At the PBE0-D3(BJ) level, gaseous [Mg(NiPr2)2]2 shows a shortest Mg-N distance, centre to ligand of 1.960 angstrom, a longest Mg–N coordination distance at the Mg center of 2.115 angstrom, a q(Mg) of the central atom, IAO of 1.53 e, a q(Mg) of the central atom from Bader analysis of 1.70 e and a r(M···M) between the two central atoms of 2.910 angstrom.